First-principles data

1. orthorhombic SnCaBa(001) slab (Pnma, orthorhombic), 4.8 Å thick layer: r²SCAN VBM depth below vacuum 2.20 eV
2. SrCa5S6 (C2/m), (010) surface, 12.1 Å film: vdW-DF3-opt1 (remark: doubtful: it includes the strain energy of another functional's geometry) surface energy γ 1.14 J/m²
3. cubic InRhRuTi (F-43m, cubic): LDA near-Fermi-level density of states (DOS, window half-width ≈ 0.2 eV) 0.158 states/eV per atom, mean magnitude of the group velocity on the Fermi surface 3.392 10⁵ m/s
4. cubic MnCrNb2 (Fm-3m, cubic), neutral Mn vacancy (V_Mn), 32-atom host supercell: r²SCAN near-Fermi-level density of states (DOS, window half-width ≈ 0.4 eV) 0.858 states/eV per atom
5. tetragonal Al2BaTe4(101) slab (P4/nbm, tetragonal), 10.5 Å thick layer: GGA-PBEsol surface energy γ 0.49 J/m²
6. rhombohedral Zn3Au4Y (R-3m, rhombohedral), Sc substitutional on Y (Sc_Y), on 1 of 4 sublattice sites: OFR2 (remark: doubtful: it includes the strain energy of another functional's geometry) substitution energy 0.59 eV
7. orthorhombic Rb4I3BrF4 (Amm2, orthorhombic): r2SCAN-L direction-averaged hole mass mh (harmonic mean) 1.522 mₑ
8. tetragonal CuRuNb (I4mm, tetragonal): HSE (remark: doubtful: it includes the strain energy of another functional's geometry) heat of formation -0.20 eV atom⁻¹
9. monoclinic FePSe(001) slab (P21/c, monoclinic), 10.6 Å thick layer: r²SCAN VBM depth below vacuum 5.25 eV
10. SrAuZnSi2 (I-4m2), (100) surface, 8.5 Å film: LDA work function Φ 3.86 eV
11. rhombohedral AlCr3Mn2S8 (R-3m, rhombohedral), neutral S self-interstitial (S_i), relative to the pure elements, supercell of 28 atoms: SOGGA11 (remark: doubtful: it includes the strain energy of another functional's geometry) formation energy 1.89 eV
12. orthorhombic AlScGe(010) slab (Cmcm, orthorhombic), 4.9 Å thick layer: r²SCAN work function Φ 3.41 eV
13. hexagonal Al2Pd4TiHf(11-20) slab (P-6m2, hexagonal), 8.4 Å thick layer: HSE (remark: doubtful: it includes the strain energy of another functional's geometry) surface energy γ 1.86 J/m²
14. cubic Mo2VNb (Fm-3m, cubic), neutral Mo-on-Nb antisite (Mo_Nb), 32-atom host supercell: r2SCAN+SOC near-Fermi-level density of states (DOS, window half-width ≈ 0.4 eV) 0.691 states/eV per atom
15. AlB2-type VB2 (P6/mmm), Mo substituting for V, 1 in 8: MACE-MPA-0 (machine-learned potential) substitution energy 1.33 eV
16. rhombohedral SnMnY2O6 (R3, rhombohedral), neutral interstitial H atom (H_i), 40-atom host supercell: MS0 net spin magnetization integrated over the cell 19 Bohr magnetons, highest spin magnetic moment among all atomic sites 4.522 Bohr magnetons
17. rhombohedral Ag3Rb2FrSb2 (R-3m, rhombohedral): revPBE0 theoretical max. energy gap near EF 2.465 eV, theoretical HOMO-LUMO gap 2.465 eV
18. monoclinic W4Nb(100) slab (C2/m, monoclinic), 19.4 Å thick layer: HSE03 work function Φ 4.39 eV
19. LaPdNiGe2 (P4/nmm), (100) surface, 8.4 Å film: HSE (remark: doubtful: it includes the strain energy of another functional's geometry) surface energy γ 1.25 J/m²
20. hexagonal SnNi2 (P63/mmc, hexagonal), Pd substitutional on Ni (Pd_Ni) (11-fold site), on 1 of 24 sublattice sites: r2SCAN+rVV10 near-Fermi-level density of states (DOS, window half-width ≈ 0.4 eV) 0.578 states/eV per atom
21. tetragonal Zn3Au4MgBa2 (P-4m2, tetragonal), neutral Zn vacancy (V_Zn) (4-fold site), relative to the pure elements, supercell of 30 atoms: HSE (remark: doubtful: it includes the strain energy of another functional's geometry) formation energy 0.84 eV
22. trigonal CdCa2I6 (P-31m, trigonal), isolated sheet, layer count 4: HSE06+D3 (remark: doubtful: the cell may not be fully relaxed) thickness t measured between outermost atomic centres 24.45 Å, average spacing between adjacent layers 6.988 Å
23. Ti2Pd3 (Cmcm), (010) surface, 9.4 Å film: optPBE-vdW (remark: doubtful: it includes the strain energy of another functional's geometry) surface energy γ 1.68 J/m²
24. cubic Hf4O (Pm-3m, cubic), neutral O self-interstitial (O_i), Hf-rich limit, 40-atom supercell: r2SCAN+SOC (remark: doubtful: it includes the strain energy of another functional's geometry) formation energy 0.39 eV
25. Ni4Au2CuAg2 (C2/m): r²SCAN atomic volume 13.7 Å^3/atom
26. Pt2ZnGa2 (P4/mbm): GGA-PBEsol bulk modulus B 161 GPa
27. InGaTe2 (P3m1), sheet, 1 layer: r2SCAN+D3(BJ) (remark: doubtful) CBM depth below vacuum 3.79 eV
28. tetragonal Al2Zr2Sc4SiC (I4/mmm, tetragonal): r²SCAN near-Fermi-level density of states (DOS, window half-width ≈ 0.4 eV) 0.424 states/eV per atom, shear modulus (VRH average) 60.44 GPa, Young's modulus (Voigt–Reuss–Hill average) 148.8 GPa, ΔH_mix relative to Sc2ZrAlC (P4/mmm) and Sc2ZrAlSi (P4/mmm) 0.596 meV/atom, νH 0.231, longitudinal wave velocity of the polycrystalline aggregate 6.918 km s⁻¹
29. tetragonal AlCuCr (P4/nmm, tetragonal), Ga substitutional on Al (Ga_Al), on 1 of 8 sublattice sites: optB86b-vdW (remark: doubtful: it includes the strain energy of another functional's geometry) substitution energy 0.32 eV
30. monoclinic Zn2MgRb2Se4 (C2/m, monoclinic), Cu substitutional on Mg (Cu_Mg), on 1 of 4 sublattice sites: HSE theoretical max. energy gap near EF 1.433 eV, theoretical HOMO-LUMO gap 1.433 eV, net spin magnetization integrated over the cell 1 Bohr magnetons, highest spin magnetic moment among all atomic sites 0.393 Bohr magnetons
31. La2AgCu3As4 (C222), Zn substituting for As (site 2 of 3), 1 in 12: HSE near-Fermi-level density of states (DOS, window half-width ≈ 0.4 eV) 0.143 states/eV per atom
32. monoclinic CoMn2O6 (C2/m, monoclinic), isolated sheet, number of layers: 1: r2SCAN+D3(BJ) (remark: not the ground state) VBM depth below vacuum 8.45 eV